Calculated properties

When SrLaAg2Sb2 (P-3m1) is calculated with LDA, the electronic DOS in a window of about ±0.2 eV centered on the Fermi energy is 0.379 states/eV per atom.
When FeRu3Ga12 (Amm2) (+1.2% biaxial strain in the (001) plane) is calculated with AM05, the computed band-gap energy is 0.4 eV.